Calculated properties

crystal	system	theory	remark	interaction potential at an internuclear distance of 0.5 Å [eV]	interaction potential at an internuclear distance of 0.6 Å [eV]	interaction potential at an internuclear distance of 0.7 Å [eV]	interaction potential at an internuclear distance of 0.8 Å [eV]	interaction potential at an internuclear distance of 0.9 Å [eV]	interaction potential at an internuclear distance of 1 Å [eV]
an isolated pair of neutral Se and Ir atoms	lowest electronic state found, relative to the separate atoms	scalar-relativistic MP2	not checked against measurements	3097.8	1617.2	906.2	539.8	332.4	206.7